At the PBE level, La₂MgBeS₅ (lanthanum magnesium beryllium sulfide) in #36 shows a density of 4.18 g/cm³, an energy above competing phases of 34 meV/atom and a cohesive energy of 4.97 eV/atom.
According to r2SCAN, K₂TiIrO₆ (potassium titanium iridium oxide) in #225 has a density of 5.85 g/cm³, a cohesive energy of 4.98 eV/atom and a states at Fermi level of 0.115 per eV per atom.
At the r2SCAN level, GeSi2O6 in P4/mmm shows a density of 1.69 g/cm³, an energy above competing phases of 66 meV/atom and a cohesive energy of 5.92 eV/atom.
At the PBE level, CsNi2PdS4 in Cmmm shows a density of 3.90 g/cm³, an energy above competing phases of 17 meV/atom and a cohesive energy of 3.86 eV/atom.
According to r2SCAN, CuAs2O6 in C2/m has a density of 5.75 g/cm³ and a cohesive energy of 4.12 eV/atom.
At the r2SCAN level, K₂CoMnS₄ (potassium cobalt manganese sulfide) in #13 shows a density of 2.72 g/cm³, an energy above competing phases of 15 meV/atom and a cohesive energy of 3.69 eV/atom.
At the r2SCAN+U level, RuVO₅ (ruthenium vanadium oxide) in #15 shows a density of 4.15 g/cm³ and an energy above competing phases of 27 meV/atom.
At the r2SCAN level, USiSe in #139 shows a density of 8.79 g/cm³, an energy above competing phases of 79 meV/atom, a cohesive energy of 5.22 eV/atom and a states at Fermi level of 0.71 per eV per atom. Experiment gives USiSe (tetragonal, P4/nmm) a density of 8.98 g/cm³ (X-ray density).
According to r2SCAN+U, Cs₃NiO₂(O₂)₂ in #5 has a density of 3.96 g/cm³ and an energy above competing phases of 38 meV/atom.
According to r2SCAN+rVV10, K₆TlP₃ (potassium thallium phosphide) in #1 has a density of 2.77 g/cm³ and a cohesive energy of 2.23 eV/atom.
According to r2SCAN+U, Mn₃O₅ (manganese oxide) in #15 has a density of 4.97 g/cm³, an energy above competing phases of 44 meV/atom and a states at Fermi level of 0.22 per eV per atom.
At the r2SCAN level, intermetallic Cs₃AgSn₄ in #59 shows a density of 4.60 g/cm³, an energy above competing phases of -32 meV/atom and a cohesive energy of 2.60 eV/atom.